Simulation summary

Within DFT-r2SCAN, (111) cleavage through a layer of substitutional Mo on Rh sites in rhodium metal (Rh) (Fm$\bar{3}$m, cubic) (Mo coverage 4.0 atoms nm⁻² or 1 per 4 primitive 1×1 cells, no net cell charge, cleavage through a 2.19 Å interlayer gap) (remark: not checked against measurements; r2SCAN probably overstates the clean faces' magnetism) is found to have a relaxed W$_{sep}$ (total for the two surfaces) of 4.82 J/m2.
Within DFT-HSE06, a Hf–Mg defect pair (HfGa–MgGa) in monoclinic gallium(III) oxide (charge +1, spin 1/2, on the Ga site with 6 O at a mean 2.00 Å and the Ga site with 6 O at a mean 2.00 Å, about C1 symmetry, nucleus: O with 3 Ga at 1.84 to 1.96 Å, 3.03 Å from the atom with the most spin) is found to have a ¹⁷O Fermi contact term of -4.19 MHz, an electron–nuclear dipolar coupling constant T for ¹⁷O (A∥ = A$_{iso}$ + 2T) of -4.24 MHz, a ¹⁷O quadrupolar coupling constant C$_Q$ of 4.70 MHz, an EFG asymmetry parameter η of 0.44, a net spin within the atom's Voronoi cell of 0.022 electrons and a N$_s$↑ − N$_s$↓ in the atom's PAW sphere of 0.001 electrons.
A Mg–F defect pair (Mg$_\text{Si}$–F$_\text{i}$) in 4H-silicon carbide (P6$_3$mc, hexagonal) (ground-state structure at each charge state q) was studied in HSEsol (remark: the spin is unsure; not checked against measurements), where its (+/0) donor level above the valence band equals 0.52 eV, its pressure coefficient of the (+1/0) transition level relative to the valence band maximum equals 1 meV/GPa and its d(E$_C$ − E$_T$)/dp, +1/0 level equals 1 meV/GPa.
Within DD-PBE0 on HSE06 geometries, a Pt interstitial (Pt$_\text{i}$) in zincblende gallium arsenide (F$\bar{4}$3m, cubic) (charge +1, spin 1/2, about C1 symmetry, nucleus: Ga with 4 As at 2.41 to 2.75 Å and 1 Pt at 2.49 Å, 2.75 Å from the atom with the most spin) is found to have a net spin within the atom's Voronoi cell of 0.008 electrons.
A Mg–vacancy defect pair (MgHf–VO) in monoclinic hafnia (P2$_1$/c, monoclinic) (3-coordinate O site, mean O–Hf bond length 2.08 Å, spin-only moments 0 μB (charge 0) and 1 μB (charge -1), charge 0 in a higher-lying local minimum) was studied in HISS (remark: this method missed its lab check), where its (0/−) acceptor level above the valence band equals 5.04 eV and its (0/−) acceptor level below the conduction band equals 1.54 eV.
A free-standing wire, 0.44 nm across and running along [110], of Mo$_3$Al (Pm$\bar{3}$n, cubic) (7 atoms per unit cell, composition Al$_2$Mo$_5$) was studied in DFT-r2SCAN, where its proportion of bulk bonds up to 3.32 Å long missing from the unrelaxed as-cut structure equals 62 % and its fraction of undercoordinated atoms in the ideal bulk-cut structure equals 100 %.
Within LAK on r2SCAN geometries, Cl-doped CdTe (F-43m, 2.3×10²⁰ cm⁻³, 1.56% of Te sites substituted) (regular array of uncharged dopant atoms, r2SCAN+rVV10-optimized cell of the undoped host, spin-orbit effects omitted) (remark: the same calculation in HSE06 missed its lab check) is found to have a theoretical carrier-induced bandgap shift at matched electron density (undoped host, uniform neutralising background) of -0.002 eV, an optical bandgap increase of the undoped host with as many excess electrons in a homogeneous neutralizing background of 0.818 eV, an optical effective mass of the undoped host with the same number of electrons added in a jellium background of 0.276 mₑ and an unscreened free-carrier plasma energy of the undoped crystal with as many electrons and a uniform neutralising background of 1.06 eV.
Within r2SCAN+rVV10, the band of the Si-O stretch of OH bonded to Si (mixed with the antisymmetric Si-N stretch of NH bonded to two Si; one mode per cell) at the reacting site after the step O-H* + HfCl4 → O-HfCl3* + HCl on β-Si$_3$N$_4$(0001) surface terminated with 6.0 OH and 6.0 NH per nm² (slab model with a cell area of 1.5 nm²) (remark: such values missed their lab check in r2SCAN+rVV10; the product may have lower forms) is found to have a harmonic frequency of 892 cm-1 and a harmonic freq. (deuterated, H → D) of 902 cm-1.
Within r2SCAN+rVV10 + harmonic transition-state theory on rescaled rev-vdW-DF2 geometries and vibrations, outward diffusion of F at the Sc-terminated ScSi(010) surface (axes c < a < b, 1.7 F atoms/nm², from its most stable site up to 2.15 Å deep to that on the surface) (remark: not checked against measurements; run without spin, though it may be magnetic; metastable, as a structure with a displaced host atom lies lower; a lower minimum on the inner side makes the barrier from there higher; the saddle leads to a state with a displaced host atom) is found to have a log₁₀ rate constant (s⁻¹) at 200 °C of 10.0, a log₁₀ rate constant (s⁻¹) at 300 °C of 10.5 and a log₁₀ rate constant (s⁻¹) at 400 °C of 10.8.
A B–O defect pair (BC–OC) in cubic diamond (carbon) (ground-state structure at each charge state q) was studied in DD-r2SCAN (remark: the spin is unsure), where its (0/−) acceptor level above the valence band equals 3.55 eV, its pressure coefficient of the (0/-1) transition level relative to the valence band maximum equals 11 meV/GPa and its d(E$_C$ − E$_T$)/dp, 0/-1 level equals -6 meV/GPa.
Within DFT-r2SCAN, an O atom (bonded to 1 Ga and 3 Zn; 3.82 Å from the defect) at an O vacancy (charge +2; the missing O was bonded to 1 Ga and 3 Zn; nearest metals Zn at 2.3 Å, Zn at 2.4 Å, Zn at 2.7 Å, Ga at 3.0 Å and Ga at 3.5 Å) in amorphous gallium zinc oxide with an atomic Ga:Zn ratio of 1:2 (remark: not checked against measurements; a learned potential made the glass; without the cell's charged background, about 0.2 eV higher per unit of positive charge; with the core hole its sign may differ) is found to have an initial-state O 1s core-level shift (CLS) from the mean O binding energy in the defect-free film of 0.07 eV and an O 1s binding energy shift without final-state effects, relative to the same atom in the absence of the defect of -0.37 eV.
A C–vacancy defect pair (CAl–VO) in alpha-aluminum oxide (total spin moment of 0 μB in the +1 charge state and 1 μB in the 0 charge state, with a metastable structure in the +1 charge state) was studied in DFT-HSE06 (remark: it has rearranged away from the named sites; one charge is never the lowest (negative U)), where its mass-weighted atomic displacement between the relaxed +1 and 0 charge states equals 1.61 amu^½ Å and its maximum atomic displacement between charge states +1 and 0 equals 0.17 Å.
A F–vacancy defect pair (FO–VSn) in romarchite (tin monoxide) (charge -1, atom: O with 3 Sn at 2.10 to 2.12 Å, 2.4 Å from the defect) was studied in DFT-r2SCAN, where its O Bader charge q (ground state) equals -1.28 e and its O Bader charge variation ΔQ with respect to the perfect lattice equals 0.04 e.
A Mg–Mg defect pair (MgSi–MgSi) in alpha-quartz silica (P3$_2$21, trigonal) (charge -1, spin 1/2, about C1 symmetry, nucleus: O with 1 O at 1.32 Å and 1 Mg at 2.25 Å, part of the defect and with the most spin) was studied in r2SCAN on HSE06 geometries, where its ¹⁷O quadrupolar coupling constant C$_Q$ equals 18.5 MHz and its net spin within the atom's Voronoi cell equals 0.658 electrons.
An O atom (bonded to 1 In and 3 Ga; to 3 Ga without the defect; 2.55 Å from the defect) at an O vacancy (charge 0; the missing O was bonded to 1 In and 2 Ga; nearest metals Ga at 1.6 Å, In at 1.7 Å, Ga at 1.9 Å, Ga at 3.0 Å and Ga at 3.4 Å) in amorphous indium gallium oxide with an atomic In:Ga ratio of 1:2 was studied in DFT-r2SCAN (remark: such values missed their lab check; a learned potential made the glass), where its ¹⁷O C_Q equals 4.84 MHz and its EFG asymmetry parameter η equals 0.19.
Within a mean-field microkinetic model on r2SCAN+rVV10//rev-vdW-DF2 (worse than guessing on published processes), thermal atomic layer deposition of W on W(110) from WBr5 and B2H6, with WBr5 dosed first (doses: 10 Pa for 2 s then 100 Pa for 10 s, with 5 s purges) (remark: this model missed its lab check; self-limited growth, with solid W2B favoured) is found to have a net W loading per cycle at T = 300 °C of 1.6 atoms/nm².
Within ωB97M-V/SMD//B3LYP-D4, the second transition state in the aqueous cleavage of the Si-O bond of Si(OH)3-OH by OH⁻ (4 further explicit waters, etchant at 1 mol/L, associative path; at this point: Si-O breaks) is found to have a Wiberg bond index of the Si–O bond to the leaving group of 0.22, an intrinsic atomic orbital (IAO) charge on the Si center of 1.89 e and an IAO partial charge of the leaving oxygen atom of -0.90 e.
Within PBEsol + Kubo-Greenwood, randomly distributed substitutional I on Ru sites in ruthenium (Ru) (P6$_3$/mmc, hexagonal) (c = 6.2/100 per lattice site, no phonons, direction-averaged) is found to have a ρ$_0$ of 56.9 μΩ-cm and a specific residual resistivity of the defects ρ$_0$/c of 9.1 μΩ cm per % of sites.
Within harmonic transition-state theory on optB88-vdW//rev-vdW-DF2, Si$_3$H$_8$* → SiH$_3$SiH$_2$SiH$_2$* + H* on CoSi$_2$(111), Si-terminated, 1.3 iPr-amd nm⁻² precoverage (1.49 nm² cell, iPr-amd: N,N'-diisopropylacetamidinate) (remark: the same calculation in rev-vdW-DF2 missed its lab check on clean surfaces' barriers) is found to have a log10 of the rate constant of the forward reaction in s⁻¹ at 200 °C of 5.0, a log10 of the rate constant of the forward reaction in s⁻¹ at 300 °C of 6.2, a log10 of the rate constant of the forward reaction in s⁻¹ at 400 °C of 7.0, a log10(k$_{rev}$/s⁻¹) at 300 °C, per site at unit coverages of 1.5 and a log10 of the reactive uptake coefficient at 300 °C, excluding site blocking by the layer of -5.8.
Within RPBE-D3(0) on r2SCAN+rVV10 geometries, one B atom on free-standing monolayer h-BN with a four-atom hole (one B and its three neighbours) (remark: barely checked against measurements) is found to have an energy released on binding the free atom at its most stable site of 3.48 eV and a ΔE$_{trap}$ at the deepest site (relative to a pristine-sheet adatom, negative if trapped) of -2.92 eV.
the transition state of the gas-phase abstraction Ru(C2H5)Cp(CO)2 + O → Ru(C2H4)Cp(CO)2 + OH (reaction in the triplet state) was studied in ωB97X-D3(BJ), where its absolute value of the imaginary frequency equals 927 cm-1, its Hirshfeld partial charge summed over the first reactant's atoms equals 0.14 e and its integrated spin density on the atoms of reactant 1 equals 0.51.
amorphous Ti36Al24C40 (melt-quenched, atoms at rest) was studied in LDA + Kubo-Greenwood on PBEsol geometries (remark: the same calculation in r2SCAN missed its lab check on glasses; some light atoms bonded to each other; not fully relaxed; a learned potential made the glass), where its ρ$_{res}$ equals 246 μΩ-cm.
A Nb–O defect pair (Nb$_\text{Zr}$–O$_\text{i}$) in baddeleyite (zirconium dioxide) (charge -2, spin 1/2, about C1 symmetry, nucleus: O with 3 Zr at 2.15 to 2.25 Å and 1 Nb at 2.33 Å, 2.33 Å from the atom with the most spin) was studied in DD-PBE0 on HSE06 geometries, where its ¹⁷O Fermi contact term equals -1.26 MHz, its electron–nuclear dipolar coupling constant T for ¹⁷O (A∥ = A$_{iso}$ + 2T) equals -2.06 MHz, its ¹⁷O quadrupolar coupling constant C$_Q$ equals -0.80 MHz and its net spin within the atom's Voronoi cell equals 0.022 electrons.
interstitial Ir in amorphous ZrSiO$_4$ (charge state -1, averaged over the lowest-energy site in each cell) was studied in DFT-r2SCAN (remark: a learned potential made the glass), where its Bader effective charge of Ir, positive for electron loss equals -0.27 e and its N↑ − N↓ equals 0.0 Bohr magnetons.
Within DFT-HSE06, a V_O–H complex near the m-HfO$_2$(001)/a-SiO$_2$ interface (within monoclinic HfO$_2$, 0.5 Å away from interface no. 2) (remark: one site in one model; includes a wider rearrangement of the stack; the passivant doesn't stay bonded at the defect; its depth differs with its charge; not checked against measurements) is found to have a binding energy (positive if bound) relative to interstitial H 3.2 Å into the amorphous SiO2 (Fermi level at the VBM of monoclinic HfO2) of -0.59 eV.
Sc replacing Y (ScY) in cubic yttria (Y site type: 6 × O at mean 2.28 Å, spin polarization 1 μB at q = +1 and 0 μB at q = 0) was studied in HISS (remark: such values missed their lab check), where its vertical optical emission energy, conduction band to defect, charge +1 before capture equals 4.14 eV.
Within DFT-PBEsol, F_i in a supercell of a-ZrO$_2$ between TiN(001) electrode slabs with an added 5.2 O per nm² (distance to the outermost electrode plane 2.4 Å, interface 1, sheet density 8.6×10¹³ cm⁻²) (remark: one site in one model; only metastable here; includes a wider rearrangement of the stack; another form of the defect shifts it differently; only its sign was checked against measurements) is found to have a shift in electron barrier height (positive if the EWF increases) of 0.18 eV.
Al(C2H5)Cp adsorbed on Al-terminated D023-ZrAl3(110) was studied in rev-vdW-DF2 (remark: some starts fell apart, so it may be short-lived), where its nearest-neighbour distance from adsorbate Al to surface Al equals 2.80 Å, its shortest Al–Zr bond length between adsorbate and surface equals 2.87 Å, its shortest C–Al bond length between adsorbate and surface equals 2.29 Å, its length of the longest Al-C bond within the adsorbed species equals 2.26 Å and its length of the longest C-C bond within the adsorbed species equals 1.54 Å.
Within r2SCAN+rVV10, Mg-Mo codoped zincblende GaN with 6.25% and 2.08% of the cations replaced, respectively (σ = 0, single SQS configuration, Ga$_{44}$Mg$_3$MoN$_{48}$) (remark: not checked against measurements) is found to have an a-axis length of 4.508 Å.
An ordered substitutional alloy with Y occupying 1/8 of the In sites in indium phosphide (InP) (F$\bar{4}$3m, cubic) (electrically neutral F$\bar{4}$3m cell of In$_7$YP$_8$, tensile test along [111], fully relaxed apart from the imposed strain) was studied in DFT-r2SCAN, where its lateral strain ε$_{lat}$ normal to the plane containing the load axis and [1$\bar{1}$0] at 15% longitudinal tensile strain equals -2.8 %, its lateral strain ε$_{lat}$ normal to the plane containing the load axis and [1$\bar{1}$0] at 15.8% longitudinal tensile strain equals -2.8 %, its lateral strain ε$_{lat}$ normal to the plane containing the load axis and [1$\bar{1}$0] at 16.2% longitudinal tensile strain equals -2.8 %, its lateral strain ε$_{lat}$ normal to the plane containing the load axis and [1$\bar{1}$0] at 16.9% longitudinal tensile strain equals -2.8 % and its lateral strain ε$_{lat}$ normal to the plane containing the load axis and [1$\bar{1}$0] at 17.5% longitudinal tensile strain equals -2.8 %.
Within DFT-PBEsol, Se on S's site next to interstitial H in 2H-MoS2 (P63/mmc) (2H polytype, at the measured lattice, charge 0, C1 symmetry, local vibrational mode: the 2nd highest of 3, a bend or wag of H across its bond to S) is found to have a harmonic vibrational frequency of 539 cm-1.
An As–vacancy defect pair (AsGe–VGe) in diamond-cubic germanium (Fd$\bar{3}$m, cubic) (experimental lattice parameters, q = 0, S = 1/2, approximately Cs symmetry) was studied in PBEsol on HSE06 geometries (remark: probably depends on the cell's size; sensitive to the k-mesh), where its total spin-up minus spin-down population of the As atoms equals 0.01 electrons and its total spin-up minus spin-down population of the Ge atoms equals 0.99 electrons.